Computed values

Q: What does HLE17 give for HgGa4As4S in #160?
A: The direction-averaged hole mass mh (harmonic mean) is 0.090 m_0.

Task: estimate the DFT-r2SCAN result for CdGeO3 in #167.
Answer: direction-averaged hole mass mh (harmonic mean) 1.916 m_0 and maximum zone-centre vibrational frequency of the computational cell 760.6 cm⁻¹